Computed values

crystal & symmetry & system & functional & remark & formation energy [eV] \\
\hline
ordered Ge0.125Si0.875 & R3, rhombohedral & neutral germanium on the silicon site (site 1 of 3), supercell of 32 atoms, under silicon-rich conditions & PET-MAD-S 1.6 (machine-learned potential) & - & -1.58 \\
Li & R-3m, rhombohedral & neutral lithium interstitial, 36-atom supercell at +2% equibiaxial strain parallel to (111), pure elements as reservoirs & DFT (PBEsol) & - & 0.68 \\
FeSi-type OsSi & P213 & neutral Os vacancy, 32-atom cell, Si-rich & r2SCAN meta-GGA & doubtful: it includes the strain energy of another functional's geometry & -0.02 \\
TiNbO4 & I-4m2, tetragonal & neutral missing niobium atom, 30-atom supercell, elemental reference states & MACE-MPA-0 (machine-learned potential) & - & 2.25 \\
TaSnSe4 & P-3m1 & neutral Se-on-Sn antisite, 24-atom cell, from the pure elements & SevenNet-l3i5 (machine-learned potential) & doubtful: it includes the strain energy of another functional's geometry & 1.66 \\
spinel MnRh2O4 & - & neutral rhodium on the manganese site, 28-atom supercell, elemental reference states & DFT (PBEsol) & - & 3.20 \\
GaAl2N3 & P3m1, trigonal & neutral gallium on the aluminum site (site 1 of 2), 24-atom supercell, elemental reference states & DFT (PBE) & doubtful: it includes the strain energy of another functional's geometry & 1.90 \\
CdHgSe2 & P1 & neutral Se vacancy (site 4 of 6), 24-atom cell, from the pure elements & DFT (PBE) & doubtful: it includes the strain energy of another functional's geometry & 1.17 \\
BaAl4 & I4/mmm, tetragonal & neutral missing barium atom, supercell of 25 atoms, under barium-rich conditions & PBE+D4 & doubtful: it includes the strain energy of another functional's geometry & 3.35 \\
ordered ZnSe0.5Te0.25S0.25 & I-42m, tetragonal & neutral missing selenium atom, 32-atom supercell, elemental reference states & r2SCAN meta-GGA & - & 3.78 \\
PbI2 & P6_3mc, hexagonal & neutral missing iodine atom (site 3 of 4), supercell of 36 atoms, under lead-rich conditions & PBE+D3(BJ) & - & 1.34 \\
Ba2PbTiO6 & P4mm, tetragonal & neutral missing oxygen atom (6-fold site), 40-atom supercell, elemental reference states & MACE-MPA-0 (machine-learned potential) & - & 2.07 \\
KNa4Cl5 & C2/m & neutral Na interstitial, 30-atom cell, from the pure elements & r2SCAN meta-GGA & - & 2.84 \\
Si & I4_1/amd, tetragonal & neutral oxygen interstitial defect, 32-atom supercell at +1% equibiaxial strain parallel to (001), pure elements as reservoirs & optB88-vdW & doubtful: it includes the strain energy of another functional's geometry & -2.85 \\
InGa2Al3P6 & P31m, trigonal & neutral missing phosphorus atom (next to 3 Al and 1 Ga), 36-atom supercell, elemental reference states & DFT (PBE) & - & 4.13 \\
HfTiSi4 & Amm2 & neutral Ti vacancy, 30-atom cell, from the pure elements & DFT (PBE) & doubtful: it includes the strain energy of another functional's geometry & 2.62 \\
rock-salt RbBr & Fm-3m & neutral Rb vacancy, 32-atom cell, Br-rich & optB88-vdW & doubtful: it includes the strain energy of another functional's geometry & 1.08 \\
Bi2Te2Se & R3m, rhombohedral & neutral missing bismuth atom (next to 3 Se and 3 Te), 35-atom supercell, elemental reference states & PET-OMat-S (machine-learned potential) & doubtful: it includes the strain energy of another functional's geometry & 1.63 \\
Nb3CN2 & P-6m2, hexagonal & neutral nitrogen on the carbon site, 24-atom supercell, elemental reference states & r2SCAN meta-GGA & doubtful: it includes the strain energy of another functional's geometry & -2.19 \\
LaCuGa3 & I4mm, tetragonal & neutral missing lanthanum atom, 25-atom supercell, elemental reference states & r2SCAN+SOC & doubtful: it includes the strain energy of another functional's geometry & 4.34 \\
MgGaAlO4 & Imma & neutral Ga vacancy, 28-atom cell, from the pure elements & r2SCAN meta-GGA & doubtful: it includes the strain energy of another functional's geometry & 9.58 \\
Sn3SSe5 & - & neutral missing selenium atom (site 2 of 5) in a sheet, 27-atom supercell, elemental reference states & PBE+D3(BJ) & doubtful: it includes the strain energy of another functional's geometry & 1.42 \\
Al3Sn & I4/mmm & neutral Al vacancy (site 1 of 2), 32-atom cell, Al-rich & r2SCAN meta-GGA & - & -0.33 \\
Zr2W2C3 & R3m & neutral C interstitial, 28-atom cell, from the pure elements & SevenNet-l3i5 (machine-learned potential) & - & -0.26 \\
Zn3SeTe2 & P3m1, trigonal & neutral oxygen interstitial defect, 36-atom supercell, elemental reference states & DFT (PBE) & doubtful: it includes the strain energy of another functional's geometry & 0.24 \\
Hf5Ga3 & P6_3/mcm, hexagonal & neutral missing hafnium atom (8-fold site), supercell of 32 atoms, under gallium-rich conditions & MACE-MPA-0 (machine-learned potential) & - & 1.65 \\
NaPt3B & P6/mmm, hexagonal & neutral missing sodium atom (14-fold site), 30-atom supercell, elemental reference states & WC & doubtful: it includes the strain energy of another functional's geometry & 1.84 \\
CdZnSSe & R3m & neutral Cd vacancy, 28-atom cell, from the pure elements & DFT (PBEsol) & - & 3.63 \\
ordered Hf0.2Ti0.8Se2 & P-3m1, trigonal & neutral missing selenium atom (site 4 of 5), 45-atom supercell, elemental reference states & optB88-vdW & doubtful: it includes the strain energy of another functional's geometry & 2.29 \\
Ga2NP & R3m, rhombohedral & neutral missing phosphorus atom, 28-atom supercell, elemental reference states & PET-MAD-S 1.6 (machine-learned potential) & - & 1.07 \\
zircon-type ZrSiO4 & - & neutral missing oxygen atom, 36-atom supercell, elemental reference states & MACE-MPA-0 (machine-learned potential) & - & 5.30 \\
Ti2CO & R-3m, rhombohedral & neutral missing carbon atom, 28-atom supercell, elemental reference states & DFT (PBE) & doubtful: it includes the strain energy of another functional's geometry & 2.45 \\